{"compound": "Ba3In2As4", "space_group": "Pnnm, no. 58", "method": "r2SCAN+rVV10", "indium electric field gradient (Vzz) [×10²¹ V/m²]": -4.24, "asymmetry parameter of the electric field gradient at In": 0.45, "In quadrupolar coupling constant CQ (absolute value) [MHz]": 79.1, "frequency of the uppermost In NQR line [MHz]": 13.0}
{"compound": "RuPd7", "space_group": "Fm-3m, no. 225", "method": "r²SCAN", "single-crystal elastic constant C11 [GPa]": 220, "single-crystal elastic constant C12 [GPa]": 168, "single-crystal elastic constant C44 [GPa]": 84.8}
{"compound": "Re4O9Cl8", "space_group": "P-1, no. 2", "method": "r2SCAN+rVV10", "electron effective mass along an axis tilted 9 degrees from [110] [m_e]": 19, "electron effective mass along an axis tilted 8 degrees from [1−10] [m_e]": 25}
{"compound": "Mg4Pt5Zn", "space_group": "P4/mmm", "method": "r²SCAN", "unscreened Drude plasma energy [eV]": 6.76, "lowest bulk plasmon energy [eV]": 15.39, "Q_LSP (−ε′/ε″) at 633 nm": 0.57, "solar absorptance αs (opaque) [%]": 32, "T_vis of a 10 nm film [%]": 28, "hyperbolic bandwidth [eV]": 0.00}
{"compound": "Ge2AsTe3", "space_group": "Immm", "method": "r2SCAN+rVV10", "hyperbolic bandwidth [eV]": 0.00, "average interband ε₂ between 800 and 2500 nm": 94}
{"compound": "La2Ir4ZnGa3", "space_group": "P-4m2", "method": "r²SCAN", "B0 [GPa]": 143}
{"compound": "Li2ScPaTe4", "space_group": "P2/m, no. 10", "method": "r2SCAN+rVV10", "occupied Te 5s band centre relative to EF [eV]": -11.70, "5p-projected electron count per Te site in the occupied bands": 4.7, "occupied Te 5p band centre relative to EF [eV]": -3.34}
{"compound": "MoPdPt6", "space_group": "P4/mmm, no. 123", "method": "r²SCAN", "4d-projected electron count per Mo site in the occupied bands": 5.0, "occupied Mo 4d band centre relative to EF [eV]": -3.67, "4d-projected electron count per Pd site in the occupied bands": 9.3, "occupied Pd 4d band centre relative to EF [eV]": -2.62, "5d-projected electron count per Pt site in the occupied bands": 8.9, "occupied Pt 5d band centre relative to EF [eV]": -3.70}
{"compound": "SrRhPdSn2", "space_group": "I-4m2, no. 119", "method": "r²SCAN", "calculated SOC-corrected band gap [eV]": 0.00}
{"compound": "Cs4PtS", "space_group": "P4/mmm, no. 123", "method": "r²SCAN", "volume per atom [A^3/atom]": 45}
{"compound": "InBF4", "space_group": "Pnma, no. 62", "method": "HSE", "calculated Eg (direct) [eV]": 5.38, "calculated SOC-corrected band gap [eV]": 5.34}
{"compound": "cubic K3Bi", "method": "r2SCAN+rVV10", "single-crystal elastic constant C11 [GPa]": 18.0, "single-crystal elastic constant C12 [GPa]": 12.4, "single-crystal elastic constant C44 [GPa]": 15.7}
{"compound": "C4H9N", "space_group": "P2_1/c, no. 14", "method": "r2SCAN+rVV10", "E_form [eV per atom]": -0.1}
{"compound": "KNa2NiO2", "space_group": "I4/mmm, no. 139", "method": "r²SCAN", "mh* (ab plane) [m_e]": 11, "hole effective mass along [001] [m_e]": 6.8}
{"compound": "CdTiO3", "space_group": "Pnma", "method": "r²SCAN", "single-crystal elastic constant C11 [GPa]": 333, "single-crystal elastic constant C12 [GPa]": 142, "single-crystal elastic constant C13 [GPa]": 160, "single-crystal elastic constant C22 [GPa]": 354, "single-crystal elastic constant C23 [GPa]": 131, "single-crystal elastic constant C33 [GPa]": 346}
{"compound": "Rb2Pb(CO3)2", "space_group": "R-3m, no. 166", "method": "r²SCAN", "calculated energy gap [eV]": 3.8}